Calculated properties

| Formula | Symmetry | Case | Functional | Softest optical mode frequency at q = 0 (negative if unstable) [cm^-1] |
|---|---|---|---|---|
| Cu2 Hf3 | I4/mmm | pressure: 4 GPa | r2SCAN meta-GGA | 87.31 |
| ordered Ge0.3Si0.7 | Imm2 | - | HSE06 hybrid DFT | 84.86 |